Calculated properties

## AgAuAl2S4 in I-4
r2SCAN+D3(BJ) results
remark: doubtful: it includes the strain energy of another functional's geometry
energy relative to the composition-weighted average of AgAlS2 and AuAlS2 in their I-42d forms: -0.869 meV per atom